First-principles data

NaNbSe2 (space group P63/mmc) (temperature: 300) was studied in Boltzmann equation in PET-MAD (on a structure that the potential relaxed and DFT didn't), where its phonon mean free path at 50% cumulative lattice thermal conductivity at 300 K (BTE, machine-learning potential) equals 19.1 nm.

Within Boltzmann equation in PET-OMat (on a structure that the potential relaxed and DFT didn't), CoSbTe (space group P213, No. 198) (temperature: 300, grain: 50) is found to have a phonon mean free path at 50% cumulative lattice thermal conductivity at 300 K (BTE, machine-learning potential) of 90.8 nm and a mean phonon thermal conductivity κph at 300 K and 50 nm grain size from the Boltzmann transport equation with a machine-learned interatomic potential of 4.4 W/m·K.

Na4HgP2 (space group R-3m, No. 166) (temperature: 300) was studied in Boltzmann equation in PET-MAD (on a structure that the potential relaxed and DFT didn't), where its phonon mean free path at 50% cumulative lattice thermal conductivity at 300 K (BTE, machine-learning potential) equals 24.9 nm.

CeNiPb (space group F-43m, No. 216) (temperature: 300) was studied in Boltzmann equation in PET-OMat (on a structure that the potential relaxed and DFT didn't), where its phonon mean free path at 50% cumulative lattice thermal conductivity at 300 K (BTE, machine-learning potential) equals 23.8 nm.